Simulation summary

optB88-vdW//PBE0-D3(BJ) run on gas-phase reaction Al(acac)I2 → Al(CH3)I2 + CH3C(O)CHCO, acac: acetylacetonate (remark: the same calculation in ωB97M-V missed its lab check on main-group barriers; the saddle lies below the separated products; a bond opens before this saddle, over an unknown barrier) finished: single-step activation enthalpy at 298 K = 258.0 kJ mol⁻¹
HISS run on an O vacancy near the interface of SiO2 on Si(001), 0.6 Å into the amorphous SiO2 from interface 2, at a site bonded to 2 Si, Fermi level at the VBM of Si, against O2 molecules (remark: one site in one model; not checked against measurements) finished: E_f (q = +2) = 7.45 eV, E_f (q = +1) = 7.39 eV, E_f (q = 0) = 6.02 eV
r²SCAN+rVV10 run on clean (110) facet of W, reaction Zr(NMe2)4 → Zr(NMe2)3* + NMe2* (Zr(NMe2)4 = tetrakis(dimethylamido)zirconium) at a full inhibitor layer of acetic acid (bound by AcOH → C2H3O2* + ½ H2; 7.4 per nm²), less one molecule per cell,, 1.48 nm² surface unit cell (remark: not checked against measurements; the inhibitors move aside, over an unknown barrier) finished: ΔEr for forming the adsorbed products from the non-interacting reactants = 0.97 eV
r²SCAN run on amorphous In-Ga-Zn-O (In:Ga:Zn = 1:3:2), nearest metal to an H on metal at interstitial H (charge -1) (remark: such values missed their lab check; a learned potential made the glass; some sites aren't minima in HSE06; some sites include a lasting rearrangement of the glass; most sites probably have a lower form) finished: zinc-67 quadrupolar coupling magnitude C_Q averaged across 10 sites where the atom is zinc = 22.6 MHz, minimum magnitude of the ⁶⁷Zn quadrupolar coupling constant C_Q over 10 sites where that atom is Zn = 6.1 MHz, 10-site maximum of the magnitude of C_Q = eQV_zz/h for Zn-67 where the atom in question is Zn = 34.7 MHz, 1σ variation over 10 Zn sites in the unsigned ⁶⁷Zn NMR quadrupolar coupling C_Q = 8.2 MHz
ωB97X-D3(BJ) run on gas-phase reaction Hf(CH3)2Cp2 + B(OH)(OSiH3)2 → Hf(OB(OSiH3)2)(CH3)2Cp + CpH, second reactant: a molecular model of boron's hydroxyl; surface modeled: silica finished: entropy of activation at 298 K with respect to the free reactants (singlet channel, 1 bar standard state) = -191.4 J/(mol K), zero-point energy correction to the activation enthalpy from separated reactants (singlet pathway) = -14.4 kJ mol⁻¹
r²SCAN+rVV10 run on Ga-doped wurtzite Zn0.67Mg0.33O with Ga on 12.5% of cation sites and charge-compensating vacancies on 6.25% of cation sites, σ = 0, monodomain, single SQS configuration, Zn23Mg16Ga6O48 (remark: not checked against measurements) finished: piezoelectric stress constant e33 = 1.82 C/m2, piezoelectric stress constant e31 = -0.67 C/m2, piezoelectric stress constant e15 = -0.42 C/m2, e31,f = -1.96 C/m2
HSE06 ΔSCF on r²SCAN+rVV10 geometries run on α-cristobalite SiO2(101) with 4.9 single silanols per nm², Al atom (bonded to O and 2 C, and to O of the surface) of intact adsorbed AlMe2(OiPr), coverage 0.61 per nm² (remark: its lab check passed, but had no case like this; its calibration, in a metal, may not carry over) finished: Al 2p3/2 core ionization energy (relative to the vacuum level of the surface with no adsorbate, calibrated using one experimental peak) = 78.84 eV
r²SCAN + T-matrix and Boltzmann transport run on 2H-AlN, interstitial B (B_i), defect charge +1, conc. 1E20 cm-3, w/o free-carrier scattering, directional avg. (remark: this method missed its lab check on dopants that give free carriers; the defect's scattering is probably a little low) finished: κL at 200 K = 254 W m-1 K-1, κL at 400 K = 123 W m-1 K-1, κL at 600 K = 85.4 W m-1 K-1
RPBE//rev-vdW-DF2 run on CH3OH(ads) → CH2OH(ads) + H(ads) on Ru(0001) at a PhEt precoverage of 1.3 nm⁻², 1.59 nm² cell, PhEt: ethylbenzene (remark: the clean surface's cell may differ in width) finished: coverage-induced shift of the transition-state energy from its clean-surface value, both relative to the gas phase = 0.42 eV
r²SCAN run on amorphous In-Ga-Zn-O (In:Ga:Zn = 4:1:1), Zn atom (neighbours O at 1.88, 1.90 and 2.05 Å; nearest metal In at 2.90 Å; 1.92 Å from the defect) at an O vacancy holding one H (charge 0; as H on metal; the missing O was bonded to 2 In, 1 Ga and 1 Zn; nearest metals Zn at 1.9 Å, In at 1.9 Å, Zn at 2.7 Å, In at 2.7 Å and In at 3.5 Å) (remark: not checked against measurements; a learned potential made the glass; it may ionize in a larger cell; the isotropic part lacks core polarization; this form is never the stable one in HSE06) finished: isotropic ⁶⁷Zn hyperfine coupling constant = 209 MHz, zinc-67 principal hyperfine parameter A of smallest magnitude = 198 MHz, intermediate-magnitude principal component of the zinc-67 hyperfine interaction = 202 MHz, principal ⁶⁷Zn HFCC (largest in magnitude) = 227 MHz
ωB97X-D3(BJ) run on gaseous CH3CF3⁺, doublet, cation of: 1,1,1-trifluoroethane finished: energy of zero-point vibrations = 1.345 eV, smallest harmonic wavenumber = 170 cm⁻¹, highest ν_harm = 3251 cm⁻¹
transition-state theory on rev-vdW-DF2//r²SCAN+rVV10 run on bare Cu(111), reaction HfCp2Me2 → C12H15Hf* + H* (by C-H scission; HfCp2Me2 = bis(cyclopentadienyl)dimethylhafnium), 0.88 nm² cell, gas at 10 Pa (remark: this method missed its lab check on sticking probabilities; with estimated vibrations) finished: Arrhenius activation energy at 250 °C, relative to the adsorbed state = 1.25 eV, log10 of the surface reaction rate constant relative to the adsorbed state, k in s⁻¹, T = 250 °C = -0.5, log10(k_−1/s⁻¹) for the reverse step at 250 °C = 3.9, log10 of the reactive sticking probability at 250 °C = -11.8
HSE06-D3(BJ)//r²SCAN+rVV10 run on (0001) surface of β-Si3N4 with 6.0 OH and 6.0 NH groups per square nanometre, reaction O-H* + Hf(MeCp)2Me(OMe) → O-Hf(MeCp)2Me* + MeOH (Hf(MeCp)2Me(OMe) = methoxo(methyl)bis(methylcyclopentadienyl)hafnium), 1.50 nm² surface unit cell (remark: not checked against measurements; the slab has a lower form) finished: ΔEr for forming the adsorbed products from the non-interacting reactants = -0.71 eV, reaction energy between isolated reactants and isolated products = -0.67 eV, net reaction energy with reactants and products at infinite separation and the surface annealed = -0.79 eV, byproduct desorption energy, E_des = 0.04 eV
r²SCAN run on amorphous In-Ga-Zn-O (In:Ga:Zn = 3:1:2), Zn atom (bonded to 4 O; 3.54 Å from the defect) at interstitial H (charge +1; as a hydroxyl; nearest metals In at 2.4 Å, In at 2.6 Å, In at 2.8 Å, In at 2.9 Å and In at 3.4 Å) (remark: not checked against measurements; a learned potential made the glass; without the cell's charged background, about 0.2 eV higher per unit of positive charge; with the core hole its sign may differ) finished: initial-state Zn 1s binding energy relative to the average for zinc in the defect-free film = 0.14 eV, initial-state Zn 1s core-level binding energy shift relative to the same atom in the defect-free structure = -0.05 eV
scalar-relativistic ωB97M-V run on free pair of neutral potassium and ruthenium atoms, head-on approach along the lowest potential curve found, at the stated c.m. energy (remark: not checked against measurements) finished: minimum internuclear distance at a collision energy of 1000 eV = 0.571 Å, minimum internuclear distance at a collision energy of 3000 eV = 0.3905 Å
optB88-vdW//r²SCAN+rVV10 run on amorphous HfO2 surface with an OH density of 6.7 nm⁻², reaction [C6H13S]* + Hf(NMe2)4 → NMe2* + [C6H13S]Hf(NMe2)3 (Hf(NMe2)4 = tetrakis(dimethylamido)hafnium) at a full inhibitor layer of hexanethiol (bound by HexSH + OH* → C6H13S* + H2O; 4.2 per nm²), 1.19 nm² surface unit cell (remark: not checked against measurements; in the adsorbed product the ligand only bridges to the surface; one patch of a glass that a learned potential made) finished: ΔEr for forming the adsorbed products from the non-interacting reactants = 0.99 eV